Simulation summary

PBE0-D3(BJ)//ωB97X-D3(BJ) predicts that the gas-phase dissociative electron attachment e⁻ + triaz → CH3CHNNNCH(CH3)2 + CH3⁻ (parent molecule: the neutral radical of the 1,3-diisopropyltriazenido ligand) (remark: not checked against measurements) has a minimum energy thermochemically required for the reaction at 0 K of 1.47 eV.
harmonic transition-state theory on optB88-vdW//rev-vdW-DF2 gives the surface reaction cyclo[CH2CH2CH2CHCHCH](ads) → chd(ads) + H(ads) on Ir(211) (chd: 1,3-cyclohexadiene) (remark: the same calculation in rev-vdW-DF2 missed its lab check on barriers) a log10 of the forward rate constant in s⁻¹ at 200 °C of 8.6, a log10 of the forward rate constant in s⁻¹ at 300 °C of 9.3, a log10 of the forward rate constant in s⁻¹ at 400 °C of 9.8 and a log10 of the reverse rate constant in s⁻¹ at 300 °C, per site at unit coverages of 4.2.